Calculated properties

[r2SCAN+rVV10] calcium chloride (R-3m): mass per unit volume = 2.25 g cm⁻³, cohesion energy = 4.39 eV atom⁻¹ [experimental value: CaCl2 (Pnnm): cohesive energy = 4.23 eV per atom; CaCl2 (hydrophilite, Pnnm): density = 2.15 g/cm³]